{"compound": "triclinic Rb₃SbH₂", "space_group": "P1̄", "method": "DFT-HSE06", "calculated band-gap energy [eV]": 2.10}
{"compound": "cubic TaAu₃Po₄", "space_group": "P4̄3m", "method": "r²SCAN+rVV10", "m*_DOS (electrons) [m_0]": 0.18, "conduction-band effective DOS at 300 K [cm⁻³]": 2e+18, "energy separation between the two lowest conduction bands [eV]": 0.80, "mh* [m_0]": 0.42, "density-of-states mass md* for holes [m_0]": 0.79, "effective density of states in the valence band at 300 K [cm⁻³]": 1.8e+19}
{"compound": "ScNiIrSi3", "space_group": "I4/mmm", "method": "DFT-r2SCAN", "compression modulus [GPa]": 169}
{"compound": "tetragonal Pd₃CuAu₁₂", "space_group": "P4/mmm", "method": "DFT-r2SCAN", "calculated band-gap energy [eV]": 0.00}
{"compound": "CsRb2VO4", "space_group": "Pmn21", "method": "DFT-r2SCAN", "m*_DOS (electrons) [m_0]": 0.72, "conduction-band effective DOS at 300 K [cm⁻³]": 1.5e+19, "energy separation between the two lowest conduction bands [eV]": 0.31, "mh* [m_0]": 11, "density-of-states mass md* for holes [m_0]": 12, "effective density of states in the valence band at 300 K [cm⁻³]": 1e+21}
{"compound": "monoclinic La₃Rh₂Ge₄", "space_group": "C2/m", "method": "DFT-r2SCAN", "Bader partial charge averaged over La sites [e]": 1.56, "Bader partial charge averaged over Rh sites [e]": -1.07, "Bader partial charge averaged over Ge sites [e]": -0.63}
{"compound": "orthorhombic TlMnAlF₆", "space_group": "Imma", "method": "r²SCAN+U", "electron effective mass along the a axis [m_0]": 0.81, "electron effective mass me* along the b direction [m_0]": 2.4, "electron effective mass along the c axis [m_0]": 3.0}
{"compound": "monoclinic Ba₂AgGa", "space_group": "P2₁/m", "method": "DFT-r2SCAN", "second-order elastic constant C44 [GPa]": 5.5, "second-order elastic constant C55 [GPa]": 9.6, "second-order elastic constant C66 [GPa]": 8.5, "second-order elastic constant C15 [GPa]": 1.1, "second-order elastic constant C25 [GPa]": 1.5, "second-order elastic constant C35 [GPa]": -1.4}
{"compound": "monoclinic Sr₃Ga₄Ge₂", "space_group": "C2/m", "method": "DFT-r2SCAN", "resistivity × MFP, worst axis [×10⁻¹⁶ Ω m²]": 40.6}
{"compound": "monoclinic YGaCl₄", "space_group": "C2/c", "method": "r²SCAN+rVV10 shifted to the HSE06 gap", "refractive index in the long-wavelength limit": 1.88, "optical dielectric constant": 3.53, "n at 589 nm": 1.93, "static electronic birefringence": 0.039, "optical birefringence at 589 nm": 0.046, "Abbe number Vd": 24}
{"compound": "pyrochlore KOs₂O₆", "method": "DFT-r2SCAN", "NN Os–O separation [angstrom]": 1.91, "NN K–O separation [angstrom]": 3.11}
{"compound": "monoclinic Cs₄CuAuP₂", "space_group": "C2/m", "method": "r²SCAN+rVV10", "Bader partial charge averaged over Cs sites [e]": 0.70, "Bader partial charge averaged over Cu sites [e]": -0.04, "Bader partial charge averaged over Au sites [e]": -0.55, "Bader partial charge averaged over P sites [e]": -1.11}
{"compound": "LiB2PO6", "space_group": "C2/c", "method": "DFT-r2SCAN", "m*_DOS (electrons) [m_0]": 0.60, "conduction-band effective DOS at 300 K [cm⁻³]": 1.2e+19, "energy separation between the two lowest conduction bands [eV]": 0.94, "mh* [m_0]": 1.9, "density-of-states mass md* for holes [m_0]": 2.0, "effective density of states in the valence band at 300 K [cm⁻³]": 6.9e+19}
{"compound": "KPbLaBr6", "space_group": "P-31c", "method": "DFT-HSE06", "calculated band-gap energy [eV]": 5.14}
{"compound": "monoclinic ZrTa₅C₅", "space_group": "C2/m", "method": "DFT-r2SCAN", "shear elastic modulus [GPa]": 179, "Young's modulus of elasticity [GPa]": 445, "ν": 0.24, "crystal density [g/cc]": 13, "bulk modulus −V(∂P/∂V) [GPa]": 286, "AU": 0.21}
{"compound": "monoclinic Sr₂OBrCl", "space_group": "C2/m", "method": "r²SCAN+rVV10", "m*_DOS (electrons) [m_0]": 1.0, "conduction-band effective DOS at 300 K [cm⁻³]": 2.6e+19, "energy separation between the two lowest conduction bands [eV]": 0.22, "mh* [m_0]": 9.8, "density-of-states mass md* for holes [m_0]": 14, "effective density of states in the valence band at 300 K [cm⁻³]": 1.3e+21}
{"compound": "monoclinic Ca₂N₂Br", "space_group": "C2/c", "method": "DFT-r2SCAN", "lightness (L*)": 43, "color coordinate a*": 20, "b* coordinate in CIELAB colour space": -8, "CIELAB chroma": 21}
{"compound": "monoclinic C₄H₈Cl₂CuN₂O₄", "space_group": "C2/c", "method": "r²SCAN+rVV10", "number of electrons in occupied 2p states per C atom": 2.5, "occupied C 2p band center relative to the valence band maximum [eV]": -5.72, "number of electrons in occupied 2p states per O atom": 4.8, "occupied O 2p band center relative to the valence band maximum [eV]": -4.42, "number of electrons in occupied 3p states per Cl atom": 5.6, "occupied Cl 3p band center relative to the valence band maximum [eV]": -1.55}
{"compound": "cubic Co₂PdSe₄", "space_group": "Fd3̄m", "method": "DFT-r2SCAN", "formation energy [eV atom⁻¹]": -0.34}
{"compound": "orthorhombic Mg₂Ag₇InSb₂", "space_group": "Cmmm", "method": "DFT-r2SCAN", "number of electrons in occupied 5s states per Sb atom": 1.8, "occupied Sb 5s band centre relative to EF [eV]": -9.41, "number of electrons in occupied 5p states per Sb atom": 4.3, "occupied Sb 5p band centre relative to EF [eV]": -2.94}
{"compound": "tetragonal CoPt₁₂In₃", "space_group": "P4/mmm", "method": "DFT-r2SCAN", "N(EF) including spin-orbit coupling [per eV per atom]": 0.76}
{"compound": "monoclinic Yb₂WO₆", "space_group": "P2/c", "method": "DFT-r2SCAN", "compression modulus [GPa]": 170}
{"compound": "monoclinic KPd₂Bi₂", "space_group": "C2/m", "method": "r²SCAN+rVV10", "N_4d(EF) of Pd in states/(eV·Pd atom)": 0.32, "N_6s(EF) of Bi in states/(eV·Bi atom)": 0.038, "N_6p(EF) of Bi in states/(eV·Bi atom)": 0.74}
{"compound": "SrAgMgF6", "space_group": "P42nm", "method": "DFT-r2SCAN", "energy above the hull (EAH) [meV/atom]": 119, "cohesive energy Ec [eV atom⁻¹]": 4.32, "crystal density [g/cc]": 4.19}
{"compound": "tetragonal CoRhIrPt", "space_group": "P4mm", "system": "193Ir Mössbauer spectroscopy", "method": "DFT-r2SCAN", "Ir Mössbauer shift δ (w.r.t. Ir metal) [mm/s]": 0.60}
{"compound": "rhombohedral Ni₃Au₂In₂", "space_group": "R3̄m", "method": "DFT-r2SCAN", "resistivity × MFP, worst axis [×10⁻¹⁶ Ω m²]": 9.29}
{"compound": "monoclinic RbMnP₂O₇", "space_group": "P2₁/c", "method": "DFT-HSE06", "calculated lowest direct bandgap [eV]": 3.13}
{"compound": "tetragonal Nb₆MoFe", "space_group": "I4/mmm", "method": "DFT-r2SCAN", "largest local spin moment inside an integration sphere [μ_B]": 2.14}
{"compound": "hexagonal SrNiO₃", "space_group": "P6₃mc", "method": "r²SCAN+U", "Bader partial charge averaged over Sr sites [e]": 1.67, "Bader partial charge averaged over Ni sites [e]": 1.48, "Bader partial charge averaged over O sites [e]": -1.05}
{"compound": "orthorhombic SrAg₂Al₁₀", "space_group": "Fmmm", "method": "DFT-r2SCAN", "ε″ (interband, 3 eV)": 13, "ε″ (interband, 5 eV)": 2.6}
{"compound": "monoclinic LaPd₃Sb₂", "space_group": "C2/m", "method": "DFT-r2SCAN", "NN Pd–Sb separation [angstrom]": 2.59, "NN La–Pd separation [angstrom]": 3.35, "NN La–Sb separation [angstrom]": 3.35}
{"compound": "orthorhombic La₃Pd₂Au₃", "space_group": "Cmcm", "method": "DFT-r2SCAN", "average volume per atom [Å³ per atom]": 24.1}